Computed values

According to DFT (PBE), Pb2Au3I13 (R-3) has a magnetic moment of 0.00 μ_B/atom.
In the lab, NiAl (Pm-3m) shows a band gap of 0 eV (CsCl structure, metallic, no gap). According to DFT (PBE), B2 nickel monoaluminide (#221) has a calculated VBM–CBM gap of 0.00 eV.